Computed values

With LAK on r2SCAN geometries, we obtain for an O atom (bonded to 1 In, 1 Ga and 1 Zn; 3.16 Å from the defect) at an O vacancy (charge +2; the missing O was bonded to 1 In, 2 Ga and 1 Zn; nearest metals Ga at 2.1 Å, Ga at 2.2 Å, In at 2.5 Å, Zn at 2.8 Å and Ga at 3.7 Å) in amorphous InGaZnO4 of low density (5.53 g/cm³) (remark: such values missed their lab check; a learned potential made the glass) an oxygen-17 quadrupolar coupling C_Q of 5.03 MHz.